DFT results

With r²SCAN+rVV10, we obtain for the TiAl (110)/Cu (111) interface, coincidence cell 4 a work of separation of 3.17 J/m², a shortest distance across of 2.36 Å and a contact potential of -0.767 eV. Calculations on Fm-3m TiN(100) on P63/mmc C(0001) with r²SCAN+rVV10 yield a work of separation of 0.576 J/m², a shortest distance across of 3.28 Å and a contact potential of -1.49 eV. With r²SCAN+rVV10, we obtain for the CuTe (001)/PdAs₂ (110) interface a work of separation of 0.447 J/m², a shortest distance across of 2.67 Å and a contact potential of -0.104 eV. With r²SCAN+rVV10, we obtain for the Al (111)/HfB₁₂ (100) interface, coincidence cell 4 a work of separation of 2.60 J/m², a shortest distance across of 2.09 Å and a contact potential of -0.545 eV. With r²SCAN+rVV10, we obtain for the La₂Si₂O₇ (011)/Si (100) interface, coincidence cell 2 a work of separation of 1.12 J/m², a shortest distance across of 1.72 Å and an interface dipole of -3.51 eV. With r²SCAN+rVV10, we obtain for MgAl₂O₄ (001) with a Mo (110) overlayer (remark: this method failed a lab check: a work of adhesion's change between two substrates) a work of separation of 1.03 J/m², a work of adhesion (at most twice the metal's surface energy) of 1.03 J/m² and a contact angle of 134 degrees. With r²SCAN+rVV10, we obtain for the Ca₄P₂O (001)/KCl (100) interface a work of separation of 0.782 J/m², a shortest distance across of 2.81 Å and an interface dipole of 1.09 eV. With r²SCAN+rVV10, we obtain for the MgI₂ (0001)/MgCl₂ (0001) interface a work of separation of 0.157 J/m², a shortest distance across of 3.77 Å and an interface dipole of -0.00388 eV. Calculations on P21/c La2Si2O7(011) on Pnma LaGaO3(100), fit 2 with r²SCAN+rVV10 yield a work of separation of 1.28 J/m², a shortest distance across of 2.37 Å and an interface dipole of -2.64 eV. Calculations on the VP (101̄0)/YMg (100) interface with r²SCAN+rVV10 yield a work of separation of 2.68 J/m², a shortest distance across of 2.63 Å and a contact potential of 1.92 eV. With r²SCAN+rVV10, we obtain for P-4m2 AlInAs2(112) [zincblende (110)] on Fd-3m ZnGa2O4(110) a work of separation of 1.36 J/m², a shortest distance across of 1.80 Å and an interface dipole of -0.202 eV. With r²SCAN+rVV10, we obtain for the Te (101̄0)/BaSe₃ (001) interface, coincidence cell 2 a work of separation of 0.211 J/m², a shortest distance across of 3.11 Å and an interface dipole of -0.0965 eV. With r²SCAN+rVV10, we obtain for the PbS (100)/SrHfO₃ (101) interface, coincidence cell 2 a work of separation of 1.39 J/m², a shortest distance across of 2.62 Å and an interface dipole of 0.334 eV. Calculations on the GdVO₄ (110)/ZnO (101̄0) interface with r²SCAN+rVV10 yield a work of separation of 0.856 J/m², a shortest distance across of 1.98 Å and an interface dipole of 0.0468 eV. With r²SCAN+rVV10, we obtain for Cmc21 BaMgF4(010) on Pm-3m BaZrO3(110) a work of separation of 0.951 J/m², a shortest distance across of 2.56 Å and an interface dipole of 0.286 eV. Calculations on the PbCl₂ (101)/TiO₂ (100) (P4₂/mnm) interface with r²SCAN+rVV10 yield a work of separation of 0.478 J/m², a shortest distance across of 2.52 Å and an interface dipole of -0.167 eV. With r²SCAN+rVV10, we obtain for Fm-3m Pd(111) on Pnma ScAlO3(100) (remark: this method failed a lab check: work of separation) a work of separation of 1.48 J/m². Calculations on the Ir (111)/Mg (0001) interface with r²SCAN+rVV10 yield a work of separation of 3.53 J/m², a shortest distance across of 2.54 Å and a contact potential of 1.75 eV. Calculations on the Cu₂GeTe₃ (010)/Cu₂SnTe₃ (010) interface, coincidence cell 2 with r²SCAN+rVV10 yield a work of separation of 0.875 J/m², a shortest distance across of 2.57 Å and a contact potential of 0.181 eV. With r²SCAN+rVV10, we obtain for F-43m ScAuSn(110) on I-42d CuGaSe2(110) a work of separation of 1.29 J/m², a shortest distance across of 2.53 Å and an interface dipole of -0.467 eV. Calculations on the Ag (111)/BaO₂H₂ (101̄) interface, coincidence cell 2 with r²SCAN+rVV10 (remark: this method failed a lab check: work of separation) yield a work of separation of 0.499 J/m². Calculations on the Bi₂Te₃ (0001)/rhombohedral Ga₂O₃ (0001) interface with r²SCAN+rVV10 yield a work of separation of 0.404 J/m², a shortest distance across of 2.77 Å and an interface dipole of -0.651 eV. Calculations on the BaSrTi₂O₆ (110) [perovskite (100)]/t-ZrO₂ (001) interface with r²SCAN+rVV10 yield a work of separation of 1.59 J/m², a shortest distance across of 1.92 Å and an interface dipole of -0.693 eV. Calculations on the FePt (100)/LaRh₂ (110) interface, coincidence cell 3 with r²SCAN+rVV10 yield a work of separation of 4.34 J/m², a shortest distance across of 2.71 Å and a contact potential of 0.834 eV. With r²SCAN+rVV10, we obtain for the CdTe (110)/Bi₂MgO₆ (100) interface a work of separation of 1.45 J/m², a shortest distance across of 1.87 Å and an interface dipole of -1.54 eV. With r²SCAN+rVV10, we obtain for Pm-3m TiIr3(111) on P21/c Pd7Se2(100) a work of separation of 3.20 J/m², a shortest distance across of 2.58 Å and a contact potential of -8.32e-05 eV. With r²SCAN+rVV10, we obtain for Im-3m W(110) on P4/mmm MnPd(110) a work of separation of 4.17 J/m², a shortest distance across of 2.59 Å and a contact potential of 0.736 eV. With r²SCAN+rVV10, we obtain for the Al (110)/YNbO₄ (010) interface, coincidence cell 2 (remark: this method failed a lab check: work of separation) a work of separation of 0.710 J/m². With r²SCAN+rVV10, we obtain for Pb(111) on C-ended WC(0001) (tungsten carbide structure) a work of separation of 2.21 J/m², a work of adhesion (at most twice the metal's surface energy) of 0.931 J/m², a contact angle of 0 degrees and a spacing of 1.87 Å. With r²SCAN+rVV10, we obtain for the CuAu₃ (110)/CuBSe₂ (101) interface (remark: this method failed a lab check: work of separation) a work of separation of 1.59 J/m². With r²SCAN+rVV10, we obtain for the hexagonal BN (0001)/HgCdO₂ (111̄) interface a work of separation of 0.460 J/m², a shortest distance across of 1.61 Å and an interface dipole of 0.363 eV. With r²SCAN+rVV10, we obtain for the MoP (0001)/ScAl₃N₄ (010) [wurtzite (11-20)] interface (remark: this method failed a lab check: work of separation) a work of separation of 3.20 J/m².